Computed values

amorphous Ga-Zn-O with Ga:Zn = 1:1, O atom (bonded to 3 Zn; to 1 Ga and 2 Zn without the defect; 1.54 Å from the defect) at interstitial H (charge -1; as a hydroxyl; nearest metals Zn at 2.2 Å, Zn at 2.3 Å, Zn at 2.4 Å, Zn at 2.5 Å and Zn at 2.8 Å) by r2SCAN meta-GGA (remark: not checked against measurements; a learned potential made the glass; metals trap two of the electrons; includes a lasting rearrangement of the glass; without the cell's charged background, about 0.2 eV higher per unit of positive charge; with the core hole its sign may differ) → initial-state O 1s core-level shift (CLS) from the mean O binding energy in the defect-free film -0.25 eV, initial-state O 1s core-level shift (CLS) from the same atom's binding energy in the pristine structure 0.24 eV
AlH₂* + CuCl* → AlH₂Cl* + Cu* reaction on η2-phase CuAl(001) (Al/Cu-terminated, b < c < a) by rev-vdW-DF2 (remark: this method puts whole depositions too far uphill) → surface reaction energy ΔE, each adsorbate in its own cell 0.20 eV